Simulation summary

Formula	Space group	Case	Method	Remark	Result
cubic silicon carbide	F-43m, No. 216	oxygen interstitial at the Si-core 90-degree Shockley partial, Burgers vector 1/6⟨112⟩, line along ⟨110⟩, glide plane (111), core structure: glide set, with the double-period reconstruction, one defect per 12.3 Å of line	DFT (r2SCAN)	not checked against measurements	Fermi level above the bulk VBM at which the defect at the core changes between charge states +2 and 0 0.63 eV
GaAs	F-43m	Au on Ga's site at the perfect screw dislocation, Burgers vector 1/2⟨110⟩, line along ⟨110⟩, core structure: glide set, reconstructed with a double period, one defect per 16.0 Å of line	DFT (r2SCAN)	not checked against measurements	Fermi level above the bulk VBM at which the defect at the core changes between charge states 0 and -1 0.54 eV; bulk defect level (+1/0) above E_v 0.02 eV; bulk defect level (0/-1) above E_v 0.27 eV; bulk defect level (-1/-2) above E_v 0.57 eV
cubic silicon	Fd-3m, No. 227	S_Si at a Lomer edge dislocation, Burgers vector 1/2⟨110⟩, line along ⟨110⟩, glide plane (001), core structure: 5/7 ring, one defect per 15.4 Å of line	HSE06 on r2SCAN geometries	not checked against measurements; the crystal between the cell's cores is strongly sheared	Fermi level above the bulk VBM at which the defect at the core changes between charge states +2 and +1 0.53 eV; Fermi level above the bulk VBM at which the defect at the core changes between charge states +1 and 0 0.62 eV; bulk defect level (+2/+1) above E_v 0.55 eV; bulk defect level (+1/0) above E_v 0.92 eV